compound & symmetry & functional & result \\
\hline
orthorhombic Ca-Pd-Pb compound Ca2Pd2Pb & Immm, No. 71 & r²SCAN & heat of formation -0.71 eV atom⁻¹ \\
rhombohedral bismuth niobium oxide Bi6NbO12 & R-3, No. 148 & r²SCAN, with independent particles & imaginary part of the film's refractive index at 365 nm 0.31; Re(ñ) of the film at 365 nm 3.11 \\
rhombohedral MgZnTeS & R3m, No. 160 & r²SCAN+rVV10 & a-axis lattice thermal conductivity at 300 K (r2SCAN, phonon BTE) 17.48 W/mK; κ_lat,b (300 K, BTE, r2SCAN) 17.48 W/mK; lattice thermal conductivity along [001] at 300 K obtained by solving the BTE with r2SCAN force constants 11.49 W/mK; phonon MFP at 50% of cumulative κ_L at 300 K from the Boltzmann transport equation with r2SCAN 87.7 nm; isotope-pure κ_ph at T = 300 K, averaged over directions (BTE, r2SCAN) 16.31 W/mK; four-phonon contribution to the total scattering rate of heat-carrying phonons at 300 K (BTE, r2SCAN) 15.1 % \\
Zr4Cd2O & C2/m & r²SCAN & spectral width of the hyperbolic region 0.00 eV; C*_ab 4; CIELAB lightness 76.9; a* 1; color coordinate b* 4; lowest principal plasma energy 2.01 eV \\
orthorhombic K2Cd3GeAs4 & Ibam, No. 72 & Meep, on r²SCAN with the gap of HSE06 & dense-line contrast of the mask 91.9 %; mask-induced best-focus difference between two pitches 11.8 nm \\
GaSnBi & I4mm & r²SCAN+rVV10 & volume 25.3 Å^3/atom \\
rhombohedral Al2SbP & R3m, No. 160 & r²SCAN & κ_L along the highest-κ direction at 300 K (r2SCAN, BTE) 42.02 W/mK; r2SCAN gain in phonon thermal conductivity at 300 K with all elements monoisotopic 2.45 % \\
orthorhombic samarium manganese aluminum oxide SmMnAlO5 & Pbam, No. 55 & r²SCAN+U & D_calc 5.95 g/cm^3; formation energy with respect to competing phases -38 meV per atom \\
orthorhombic In3PTe3 & Pmn21, No. 31 & r²SCAN & modulus of elasticity in shear 17 GPa; Young's modulus 43 GPa \\
monoclinic NaAgV2O4F4 & P2/c, No. 13 & HSE06 & calculated lowest direct bandgap 3.15 eV \\
rhombohedral magnesium nickel oxide MgNi4O8 & R3m, No. 160 & r²SCAN+U & modulus of elasticity in shear 61 GPa; Young's modulus 160 GPa \\
tetragonal copper magnesium gallium selenide CuMg2GaSe4 & I-42m, No. 121 & r²SCAN & κ_L along the highest-κ direction at 300 K (r2SCAN, BTE) 6.01 W/mK \\